DFT results

When hexagonal CaB2C6 [P6/mmm] is calculated with hybrid DFT (HSE06), the volume per atom is 11 Å^3/atom.
We ran DFT (r2SCAN) on tetragonal Sc5Pd3 [P4/mmm] and found that its largest atom-resolved magnetic moment is 0.37 Bohr magnetons, its spontaneous magnetization is 0.21 T, its magnitude of the spin polarization at the Fermi level is 20 % and its energy of the lowest non-ferromagnetic order relative to the ferromagnetic state is 4 meV per magnetic atom.
We ran DFT (r2SCAN) on ZnNiPt2O6 [R3] and found that its incompressibility is 196 GPa.
We ran DFT (r2SCAN) on LaMnN2 [I-42d] and found that its net magnetization is 0.0 μB/atom.
We ran r2SCAN+rVV10 on CdSnAsP [Cc] and found that its ΔHf is -0.2 eV atom⁻¹.
We ran a search for surface states (r2SCAN+rVV10) on tetragonal ordered Mg0.25Hg0.5Cd0.25S [I-42m] and found that its calculated in-gap extent of unoccupied surface states below the bulk CBM is 0.00 eV, its calculated extent of occupied surface states into the band gap is 0.00 eV and its calculated total extent of surface states into the band gap is 0.00 eV.
We ran r2SCAN+rVV10 on hexagonal PaZr2 [P6/mmm] and found that its volume per atom is 24 Å^3/atom.
We ran DFT (r2SCAN) on trigonal Sc35InSb18P18 [P3m1] and found that its theoretical density is 4.64 g cm⁻³, its formation energy with respect to competing phases is 47 meV atom⁻¹, its cohesive energy is 4.81 eV atom⁻¹ and its N(EF) is 0.27 per eV per atom.
When Y7In3N2 [Cmmm] is calculated with DFT (r2SCAN), the calculated band gap is 0.0 eV.
We ran r2SCANh on InMo3Se3 [P63/m] and found that its net magnetization is 0.0 μB/atom.
When the (010) surface of Cu2MgSiSeS3 [Pmn21] is calculated with DFT (r2SCAN), the r2SCAN E_ads(CH4, molecular) is -0.10 eV.
We ran r2SCAN+rVV10 on the (112) surface of La3Pt4Ga7 [C2/m] and found that its work function is 3.8 eV.
When barite (barium sulfate) is calculated with r2SCAN+U ΔSCF, scaled to measurement, the estimated lowest 4f→5d absorption energy of Ce³⁺ is 4.58 eV.
When tetragonal LiAg3Cu4Al8Te16 [I-4] is calculated with HSEsol, the net magnetization is 0.0 μB/atom.
We ran DFT (r2SCAN) on NiIrGe2 [P21/m] and found that its G is 80 GPa and its tensile modulus is 208 GPa.
We ran DFT (r2SCAN) on cubic Nb6IrGa [Pm-3] and found that its incompressibility is 203 GPa.
We ran DFT (r2SCAN) on a (0001) slab of trigonal Au4ZnIn2Sn3 [P3m1] and found that its oxygen adsorption energy calculated with the r²SCAN functional is 0.478 eV, its r2SCAN Ead(OOH) is 3.21 eV and its difference in adsorption energy (O minus OOH) at the r2SCAN level is -2.73 eV.
We ran the study of doping limits (r2SCAN, against HSE06's band edges) on orthorhombic Sr2GeSe4 [Pnma] and found that its lowest Fermi level attainable by p-type doping, referenced to the VBM is 0.18 eV and its n-type doping limit below the conduction band minimum is 0.59 eV.
When Pd3Au5 [P-4m2] is calculated with DFT (r2SCAN), the net magnetization is 0.0 μB/atom.
When monoclinic Cu2HfSe3 [C2/m] is calculated with DD-r2SCANH with spin-orbit coupling, the minimum direct energy gap less the fundamental gap with the dielectric-dependent hybrid DD-r²SCANH is 0.19 eV.
We ran DFT (r2SCAN) on La4Mg7Ge6 [C2/m] and found that its theoretical density is 4.76 g cm⁻³, its formation energy with respect to competing phases is -4 meV atom⁻¹, its cohesive energy is 3.66 eV atom⁻¹ and its N(EF) is 0.29 per eV per atom.
We ran an estimate of Ce³⁺'s light (r2SCAN+U ΔSCF and a learned potential's force constants, scaled to measurement) on monoclinic NaYI4 [P2/c] and found that its estimated photon energy of 5d → 4f emission from trivalent cerium is 3.07 eV.
We ran r2SCAN+rVV10 on rhombohedral ScGa(BO3)2 [R-3] and found that its ΔHf is -2.9 eV atom⁻¹.
We ran hybrid DFT (HSE06) on ZnBe3Te4 [I-42m] and found that its calculated band gap is 2.7 eV.